DFT results

r²SCAN run on CaHfO3 [P4/mbm] (remark: has imaginary modes) finished: frequency of the most unstable phonon mode = -182 cm⁻¹, max. phonon frequency = 849 cm⁻¹, frequency of the highest longitudinal optical (LO) mode at the Γ point = 794 cm⁻¹
r²SCAN run on Ba2CaGa2O6 [I4/mmm] (remark: has imaginary modes) finished: frequency of the most unstable phonon mode = -80 cm⁻¹, max. phonon frequency = 658 cm⁻¹, frequency of the highest longitudinal optical (LO) mode at the Γ point = 604 cm⁻¹
r2SCAN+rVV10 run on BaSrMnTe3 [Cmcm] (remark: has imaginary modes) finished: frequency of the most unstable phonon mode = -21 cm⁻¹, max. phonon frequency = 204 cm⁻¹, frequency of the highest longitudinal optical (LO) mode at the Γ point = 204 cm⁻¹
r2SCAN+rVV10 run on tetragonal PbSnF4 (remark: has imaginary modes) finished: frequency of the most unstable phonon mode = -42 cm⁻¹, max. phonon frequency = 462 cm⁻¹, frequency of the highest longitudinal optical (LO) mode at the Γ point = 446 cm⁻¹
r²SCAN run on SrGaIrO6 [P312] (remark: has imaginary modes) finished: frequency of the most unstable phonon mode = -87 cm⁻¹
r²SCAN run on Na10Be4Si4O17 [P-43m] (remark: has imaginary modes) finished: frequency of the most unstable phonon mode = -26 cm⁻¹, max. phonon frequency = 1098 cm⁻¹
r2SCAN+U run on MnF3 [Pbam] (remark: has imaginary modes) finished: frequency of the most unstable phonon mode = -284 cm⁻¹
r²SCAN run on thortveitite-type Mg2As2O7 (remark: has imaginary modes) finished: frequency of the most unstable phonon mode = -83 cm⁻¹, max. phonon frequency = 1079 cm⁻¹, frequency of the highest longitudinal optical (LO) mode at the Γ point = 1078 cm⁻¹
r2SCAN+rVV10 run on Ba2Sb2O2Se3 [C2/m] (remark: has imaginary modes) finished: frequency of the most unstable phonon mode = -45 cm⁻¹, max. phonon frequency = 634 cm⁻¹, frequency of the highest longitudinal optical (LO) mode at the Γ point = 634 cm⁻¹
r²SCAN run on Ba2YO3Br [P4/nmm] (remark: has imaginary modes) finished: frequency of the most unstable phonon mode = -81 cm⁻¹, max. phonon frequency = 649 cm⁻¹, frequency of the highest longitudinal optical (LO) mode at the Γ point = 638 cm⁻¹
r²SCAN run on SrO2 [Immm] (remark: has imaginary modes) finished: frequency of the most unstable phonon mode = -14 cm⁻¹, max. phonon frequency = 883 cm⁻¹
r²SCAN run on ZrSnO4 [I4_1/a] (remark: has imaginary modes) finished: frequency of the most unstable phonon mode = -70 cm⁻¹, max. phonon frequency = 752 cm⁻¹, frequency of the highest longitudinal optical (LO) mode at the Γ point = 743 cm⁻¹
r²SCAN run on Zn2In2O5 [R3m] (remark: has imaginary modes) finished: frequency of the most unstable phonon mode = -30 cm⁻¹, max. phonon frequency = 743 cm⁻¹, frequency of the highest longitudinal optical (LO) mode at the Γ point = 728 cm⁻¹
r²SCAN run on Ca2MgTeO6 [C2/m] (remark: has imaginary modes) finished: frequency of the most unstable phonon mode = -123 cm⁻¹, max. phonon frequency = 794 cm⁻¹, frequency of the highest longitudinal optical (LO) mode at the Γ point = 794 cm⁻¹
r²SCAN run on BaCo2S3 [Cmcm] (remark: has imaginary modes) finished: frequency of the most unstable phonon mode = -25 cm⁻¹
r²SCAN run on ScInS2 [R3m] (remark: has imaginary modes) finished: frequency of the most unstable phonon mode = -38 cm⁻¹, max. phonon frequency = 369 cm⁻¹, frequency of the highest longitudinal optical (LO) mode at the Γ point = 369 cm⁻¹
r2SCAN+U run on BaSrNbWO6 [F-43m] (remark: has imaginary modes) finished: frequency of the most unstable phonon mode = -66 cm⁻¹, max. phonon frequency = 777 cm⁻¹
r2SCAN+U run on Sr2CoPtO6 [P-1] (remark: has imaginary modes) finished: frequency of the most unstable phonon mode = -44 cm⁻¹
r²SCAN run on CaSiAs2 [I-42d] (remark: has imaginary modes) finished: frequency of the most unstable phonon mode = -52 cm⁻¹, max. phonon frequency = 441 cm⁻¹, frequency of the highest longitudinal optical (LO) mode at the Γ point = 438 cm⁻¹
r2SCAN+rVV10 run on HfGe2F8 [C2/m] (remark: has imaginary modes) finished: frequency of the most unstable phonon mode = -52 cm⁻¹, max. phonon frequency = 620 cm⁻¹, frequency of the highest longitudinal optical (LO) mode at the Γ point = 619 cm⁻¹
r²SCAN run on LaNb7O19 [P321] (remark: has imaginary modes) finished: frequency of the most unstable phonon mode = -48 cm⁻¹, max. phonon frequency = 978 cm⁻¹
r2SCAN+U run on Ca2TaMoO6 [C2/m] (remark: has imaginary modes) finished: frequency of the most unstable phonon mode = -121 cm⁻¹, max. phonon frequency = 835 cm⁻¹
r2SCAN+U run on maricite-type NaFePO4 (remark: has imaginary modes) finished: frequency of the most unstable phonon mode = -26 cm⁻¹, max. phonon frequency = 1123 cm⁻¹, frequency of the highest longitudinal optical (LO) mode at the Γ point = 1123 cm⁻¹
r²SCAN run on weberite-type La3TaO7 (remark: has imaginary modes) finished: frequency of the most unstable phonon mode = -42 cm⁻¹, max. phonon frequency = 843 cm⁻¹
r²SCAN run on Ba3Y2WO9 [Immm] (remark: has imaginary modes) finished: frequency of the most unstable phonon mode = -116 cm⁻¹, max. phonon frequency = 832 cm⁻¹
r2SCAN+U run on SrCoSbO5 [C2/c] (remark: has imaginary modes) finished: frequency of the most unstable phonon mode = -10 cm⁻¹, max. phonon frequency = 811 cm⁻¹
r²SCAN run on Sr7Nb6O21 [R-3] (remark: has imaginary modes) finished: frequency of the most unstable phonon mode = -28 cm⁻¹
r2SCAN+rVV10 run on FeAs2O [Pmc21] (remark: has imaginary modes) finished: frequency of the most unstable phonon mode = -14 cm⁻¹, max. phonon frequency = 568 cm⁻¹, frequency of the highest longitudinal optical (LO) mode at the Γ point = 568 cm⁻¹
r²SCAN run on Sr2AuO3 [Immm] (remark: has imaginary modes) finished: frequency of the most unstable phonon mode = -437 cm⁻¹
r2SCAN+rVV10 run on Rb2NpO2Br4 [C2/m] (remark: has imaginary modes) finished: frequency of the most unstable phonon mode = -9 cm⁻¹, max. phonon frequency = 960 cm⁻¹, frequency of the highest longitudinal optical (LO) mode at the Γ point = 960 cm⁻¹
r2SCAN+rVV10 run on TiS2 [R-3m] (remark: has imaginary modes) finished: frequency of the most unstable phonon mode = -53 cm⁻¹
r²SCAN run on BaSr2PdO5 [Immm] (remark: has imaginary modes) finished: frequency of the most unstable phonon mode = -339 cm⁻¹